When the reaction N-H* + RuCp2 → N-Ru(C5H5)* + CpH (RuCp2 = bis(cyclopentadienyl)ruthenium) at a full inhibitor layer of acetylacetone (enol) (bound by Hacac + NH2* → C5H7O2* + NH3; 3.4 per nm²), less one molecule per cell, on amorphous Si3N4 with 4.3 NH2 and 4.3 NH per nm² (1.16 nm² cell, gas at 10 Pa) is calculated with transition-state theory on r2SCAN+rVV10 (remark: not checked against measurements; its edge-sharing tetrahedra may be unusually reactive; one patch of a glass that a learned potential made; the slab has a lower form; with estimated vibrations), the log10(r_net / s⁻¹) per site at 150 °C, competing reactions neglected is -35.2, the log10(r_net / s⁻¹) per site at 250 °C, competing reactions neglected is -28.6 and the log10(r_net / s⁻¹) per site at 350 °C, competing reactions neglected is -24.1.

When the reaction [C6H6N]* + Hf(NO3)4 → NO3* + [C6H6N]Hf(NO3)3 at a full inhibitor layer of aniline (bound by aniline → C6H6N* + ½ H2; 5.4 per nm²), less one molecule per cell, on clean Cu(111) (1.48 nm² periodic slab, gas held at 10 Pa) is calculated with transition-state theory on r2SCAN+rVV10 (remark: not checked against measurements; a higher saddle may lie on the way; a surface atom is drawn up, over an unknown barrier; an unconfirmed saddle; with estimated vibrations), the log10(r_net / s⁻¹) per site at 150 °C, competing reactions neglected is -28.3, the log10(r_net / s⁻¹) per site at 250 °C, competing reactions neglected is -23.1 and the log10(r_net / s⁻¹) per site at 350 °C, competing reactions neglected is -19.5.

When the reaction C4H12NOSi* + H* → C4H13NOSi at a full inhibitor layer of bis(dimethylamino)dimethylsilane (bound by SiMe2(NMe2)2 + H* → SiC4H12N* + C2H7N; 1.7 per nm²) on amorphous HfO2 with 6.7 OH/nm² (A = 1.19 nm² per cell) is calculated with transition-state theory on ωB97M-V//r2SCAN+rVV10 (remark: r2SCAN+rVV10 missed its lab check on layers' densities and losses; one patch of a glass that a learned potential made), the log10(r_net / s⁻¹) per site at 150 °C, competing reactions neglected is -11.9, the log10(r_net / s⁻¹) per site at 250 °C, competing reactions neglected is -6.0, the log10(r_net / s⁻¹) per site at 350 °C, competing reactions neglected is -2.0 and the log10(r_net / s⁻¹) per site at 450 °C, competing reactions neglected is 0.9.

We ran transition-state theory on ωB97M-V//r2SCAN+rVV10 on the reaction O-H* + Ru(EtCp)(dmpd) → O-Ru(dmpd)* + EtCpH (Ru(EtCp)(dmpd) = (2,4-dimethylpentadienyl)(ethylcyclopentadienyl)ruthenium) on SiOCH, modeled as methylated amorphous SiO2 with 2.8 Si-CH3 and 1.4 OH per nm² (1.45 nm² periodic slab, gas held at 10 Pa) (remark: r2SCAN+rVV10 missed its lab check on sticking probabilities; one patch of a glass that a learned potential made; the product can fall back, so it assumes a further step that takes 1 s; the slab may have a lower form; with estimated vibrations) and found that its log10(r_net / s⁻¹) per site at 150 °C, competing reactions neglected is -20.3, its log10(r_net / s⁻¹) per site at 250 °C, competing reactions neglected is -18.5, its log10(r_net / s⁻¹) per site at 350 °C, competing reactions neglected is -15.6 and its log10(r_net / s⁻¹) per site at 450 °C, competing reactions neglected is -13.4.

We ran transition-state theory on r2SCAN+rVV10 on the reaction HfCl4 → HfCl4* (between the inhibitors) at a full inhibitor layer of ethanol (bound by EtOH → C2H5O* + ½ H2; 6.7 per nm²), less one molecule per cell, on bare (100) face of TiN (1.78 nm² periodic slab, gas held at 10 Pa) (remark: not checked against measurements; from a constrained structure, not a true saddle; the product can fall back, so it assumes a further step that takes 1 s; the top may be a constrained point on the way into the layer; with estimated vibrations) and found that its log10(r_net / s⁻¹) per site at 150 °C, competing reactions neglected is 2.5, its log10(r_net / s⁻¹) per site at 250 °C, competing reactions neglected is 1.9 and its log10(r_net / s⁻¹) per site at 350 °C, competing reactions neglected is 0.8.

When the reaction HfCp(NMe2)3 → Hf(C5H5)(NMe2)2* + NMe2* (HfCp(NMe2)3 = (cyclopentadienyl)tris(dimethylamido)hafnium) at a full inhibitor layer of methanesulfonic acid (bound by MeSO3H → CH3SO3* + ½ H2; 6.1 per nm²), less one molecule per cell, on clean W(110) (1.48 nm² periodic slab, gas held at 10 Pa) is calculated with transition-state theory on optB88-vdW//r2SCAN+rVV10 (remark: not checked against measurements; a lower path may exist; from a constrained structure, not a true saddle; the final products' energy is unknown; the inhibitors move aside, over an unknown barrier; with estimated vibrations), the log10(r_net / s⁻¹) per site at 150 °C, competing reactions neglected is -68.0, the log10(r_net / s⁻¹) per site at 250 °C, competing reactions neglected is -56.4 and the log10(r_net / s⁻¹) per site at 350 °C, competing reactions neglected is -48.5.

When the reaction AlMe2(OiPr) → AlMe(OiPr)* + Me* (AlMe2(OiPr) = isopropoxodimethylaluminium) at a full inhibitor layer of aniline (bound by aniline → C6H6N* + ½ H2; 1.9 per nm²), less one molecule per cell, on clean Ru(0001) (1.57 nm² periodic slab, gas held at 10 Pa) is calculated with transition-state theory on r2SCAN+rVV10 (remark: not checked against measurements; from a constrained structure, not a true saddle; the product can fall back, so it assumes a further step that takes 1 s; with estimated vibrations), the log10(r_net / s⁻¹) per site at 150 °C, competing reactions neglected is 2.0, the log10(r_net / s⁻¹) per site at 250 °C, competing reactions neglected is 1.6 and the log10(r_net / s⁻¹) per site at 350 °C, competing reactions neglected is 1.3.